DFT results

formula & symmetry & functional & remark & result \\
\hline
triclinic BaCu2S3SeSi & P1, No. 1 & DFT-r2SCAN & signs depend on the cell's orientation & piezoelectric strain coefficient (d11) 3.4 pC/N; piezoelectric strain coefficient (d12) -0.5 pC/N; piezoelectric strain coefficient (d13) -0.6 pC/N; piezoelectric strain coefficient (d14) 1.5 pC/N; piezoelectric strain coefficient (d15) 22.1 pC/N; piezoelectric strain coefficient (d16) -6.3 pC/N \\
SmMg2H7 & P41212 & DFT-r2SCAN & signs depend on the cell's orientation & piezoelectric strain coefficient (d14) -0.6 pC/N \\
orthorhombic AsGaO4 & C2221, No. 20 & DFT-r2SCAN & signs depend on the cell's orientation & piezoelectric strain coefficient (d14) -5.7 pC/N; piezoelectric strain coefficient (d25) -5.1 pC/N; piezoelectric strain coefficient (d36) -1.7 pC/N \\
Cu2WSe4 & I-42m & r2SCAN+rVV10 and r2SCAN & signs depend on the cell's orientation & piezoelectric strain coefficient (d14) -4.7 pC/N; piezoelectric strain coefficient (d36) 2.0 pC/N \\
monoclinic Ga2SSe2 & Cc, No. 9 & DFT-r2SCAN & signs depend on the cell's orientation & piezoelectric strain coefficient (d31) -2.0 pC/N; piezoelectric strain coefficient (d32) -0.2 pC/N; piezoelectric strain coefficient (d33) 1.2 pC/N; piezoelectric strain coefficient (d35) -4.7 pC/N \\
monoclinic CaGe2O7V & C2, No. 5 & r2SCAN+U and HSE06 & signs depend on the cell's orientation & piezoelectric strain coefficient (d14) 28.5 pC/N; piezoelectric strain coefficient (d16) -7.6 pC/N; piezoelectric strain coefficient (d21) 2.0 pC/N; piezoelectric strain coefficient (d22) -3.5 pC/N; piezoelectric strain coefficient (d23) -2.3 pC/N; piezoelectric strain coefficient (d25) 4.9 pC/N \\
tetragonal ordered Sr0.5Ca0.5MoO4 & I-4m2, No. 119 & DFT-r2SCAN & signs depend on the cell's orientation & piezoelectric strain coefficient (d15) 2.4 pC/N; piezoelectric strain coefficient (d31) -0.5 pC/N \\
hexagonal CuDy3GeS7 & P63, No. 173 & DFT-r2SCAN & signs depend on the cell's orientation & piezoelectric strain coefficient (d14) 1.8 pC/N; piezoelectric strain coefficient (d15) 6.5 pC/N; piezoelectric strain coefficient (d31) 22.6 pC/N; piezoelectric strain coefficient (d33) -65.2 pC/N \\
trigonal F6MnSrZn & P312, No. 149 & r2SCAN+U and HSE06 & signs depend on the cell's orientation & piezoelectric strain coefficient (d14) 0.4 pC/N; piezoelectric strain coefficient (d22) -1.6 pC/N \\
hexagonal NiO2 & P63mc, No. 186 & r2SCAN+U+rVV10 and r2SCAN+U & signs depend on the cell's orientation & piezoelectric strain coefficient (d15) 7.7 pC/N; piezoelectric strain coefficient (d31) 0.0 pC/N; piezoelectric strain coefficient (d33) -0.1 pC/N \\
BaAu2SnS4 & C2221 & r2SCAN+rVV10 and r2SCAN & signs depend on the cell's orientation & piezoelectric strain coefficient (d14) 4.5 pC/N; piezoelectric strain coefficient (d25) 2.6 pC/N; piezoelectric strain coefficient (d36) -4.0 pC/N \\
Mn2TiO4 & P4322 & r2SCAN+U and HSE06 & signs depend on the cell's orientation & piezoelectric strain coefficient (d14) -0.2 pC/N \\
tetragonal ordered Mg0.25Hg0.5Cd0.25Te & I-42m, No. 121 & r2SCAN+rVV10 and r2SCAN & signs depend on the cell's orientation & piezoelectric strain coefficient (d14) 4.7 pC/N; piezoelectric strain coefficient (d36) 6.5 pC/N \\
SrCu2GeS4 & P3221 & DFT-r2SCAN & signs depend on the cell's orientation & piezoelectric strain coefficient (d11) 1.2 pC/N; piezoelectric strain coefficient (d14) 1.1 pC/N \\
Ag3VSe2S2 & Cmm2 & r2SCAN+rVV10 and r2SCAN & signs depend on the cell's orientation & piezoelectric strain coefficient (d15) 18.4 pC/N; piezoelectric strain coefficient (d24) -18.3 pC/N; piezoelectric strain coefficient (d31) 7.4 pC/N; piezoelectric strain coefficient (d32) -6.3 pC/N; piezoelectric strain coefficient (d33) 0.1 pC/N \\
Ga2SeS2 & I41md & r2SCAN+rVV10 and r2SCAN & signs depend on the cell's orientation & piezoelectric strain coefficient (d15) -3.1 pC/N; piezoelectric strain coefficient (d31) -1.7 pC/N; piezoelectric strain coefficient (d33) 2.0 pC/N \\
Pb2Se5 & P1 & r2SCAN+rVV10 and r2SCAN & signs depend on the cell's orientation & piezoelectric strain coefficient (d21) -0.8 pC/N; piezoelectric strain coefficient (d22) -17.8 pC/N; piezoelectric strain coefficient (d23) -13.5 pC/N; piezoelectric strain coefficient (d24) 5.2 pC/N; piezoelectric strain coefficient (d25) -0.8 pC/N; piezoelectric strain coefficient (d26) 17.4 pC/N \\
SrCuCoF6 & C2 & r2SCAN+U and HSE06 & signs depend on the cell's orientation & piezoelectric strain coefficient (d34) -5.3 pC/N; piezoelectric strain coefficient (d36) -17.7 pC/N \\
zinc-blende CdS & - & DFT-r2SCAN & signs depend on the cell's orientation & piezoelectric strain coefficient (d14) 11.4 pC/N \\
hexagonal Ca2O8Sn3 & P63mc, No. 186 & DFT-r2SCAN & signs depend on the cell's orientation & piezoelectric strain coefficient (d15) 5.6 pC/N; piezoelectric strain coefficient (d31) 2.9 pC/N; piezoelectric strain coefficient (d33) -6.7 pC/N \\
monoclinic ordered Cd0.5Zn0.5Te & Cm, No. 8 & r2SCAN+rVV10 and r2SCAN & signs depend on the cell's orientation & piezoelectric strain coefficient (d11) 0.9 pC/N; piezoelectric strain coefficient (d12) -0.2 pC/N; piezoelectric strain coefficient (d13) -0.6 pC/N; piezoelectric strain coefficient (d15) 0.5 pC/N; piezoelectric strain coefficient (d24) -1.5 pC/N; piezoelectric strain coefficient (d26) -0.2 pC/N \\
monoclinic O17P6Sr2 & P21, No. 4 & DFT-r2SCAN & signs depend on the cell's orientation & piezoelectric strain coefficient (d34) 0.7 pC/N; piezoelectric strain coefficient (d36) -2.9 pC/N \\
tetragonal B24CMg2 & P-4n2, No. 118 & DFT-r2SCAN & signs depend on the cell's orientation & piezoelectric strain coefficient (d15) -3.2 pC/N; piezoelectric strain coefficient (d31) -1.1 pC/N \\
orthorhombic N2OSrW & Pca21, No. 29 & DFT-r2SCAN & signs depend on the cell's orientation & piezoelectric strain coefficient (d15) -11.4 pC/N; piezoelectric strain coefficient (d24) -6.5 pC/N; piezoelectric strain coefficient (d31) 10.9 pC/N; piezoelectric strain coefficient (d32) 8.4 pC/N; piezoelectric strain coefficient (d33) -49.6 pC/N \\
Ag2SiS3 & Cmc21 & DFT-r2SCAN & signs depend on the cell's orientation & piezoelectric strain coefficient (d15) -14.1 pC/N; piezoelectric strain coefficient (d24) -21.3 pC/N; piezoelectric strain coefficient (d31) -4.7 pC/N; piezoelectric strain coefficient (d32) -0.2 pC/N; piezoelectric strain coefficient (d33) 2.5 pC/N \\
orthorhombic IrPSe & Pca21, No. 29 & DFT-r2SCAN & signs depend on the cell's orientation & piezoelectric strain coefficient (d15) 0.5 pC/N; piezoelectric strain coefficient (d24) -0.9 pC/N; piezoelectric strain coefficient (d31) 0.3 pC/N; piezoelectric strain coefficient (d32) -0.7 pC/N; piezoelectric strain coefficient (d33) 0.2 pC/N \\
BiMgO3 & R3 & DFT-r2SCAN & signs depend on the cell's orientation & piezoelectric strain coefficient (d11) 0.1 pC/N; piezoelectric strain coefficient (d14) 0.9 pC/N; piezoelectric strain coefficient (d15) -4.0 pC/N; piezoelectric strain coefficient (d22) 1.8 pC/N; piezoelectric strain coefficient (d31) -2.1 pC/N; piezoelectric strain coefficient (d33) -1.4 pC/N \\
YSc(AsO4)2 & I-4m2 & DFT-r2SCAN & signs depend on the cell's orientation & piezoelectric strain coefficient (d15) 3.7 pC/N; piezoelectric strain coefficient (d31) 0.0 pC/N \\
hexagonal NdP3O9·3H2O & P-6, No. 174 & DFT-r2SCAN & signs depend on the cell's orientation & piezoelectric strain coefficient (d11) -3.0 pC/N; piezoelectric strain coefficient (d22) 1.5 pC/N \\
orthorhombic Co2Mg3O7 & Cmc21, No. 36 & r2SCAN+U and HSE06 & signs depend on the cell's orientation & piezoelectric strain coefficient (d15) 1.7 pC/N; piezoelectric strain coefficient (d24) 0.8 pC/N; piezoelectric strain coefficient (d31) -1.6 pC/N; piezoelectric strain coefficient (d32) -0.8 pC/N; piezoelectric strain coefficient (d33) 2.5 pC/N \\
TiV2MoO6 & R3 & r2SCAN+U and HSE06 & signs depend on the cell's orientation & piezoelectric strain coefficient (d11) 14.9 pC/N; piezoelectric strain coefficient (d14) 35.2 pC/N; piezoelectric strain coefficient (d15) -51.1 pC/N; piezoelectric strain coefficient (d22) -9.0 pC/N; piezoelectric strain coefficient (d31) 0.4 pC/N; piezoelectric strain coefficient (d33) -0.6 pC/N \\
GeV4S8 & F-43m & r2SCAN+U and PBEsol+U & signs depend on the cell's orientation & piezoelectric strain coefficient (d34) 0.9 pC/N; piezoelectric strain coefficient (d36) -3.2 pC/N \\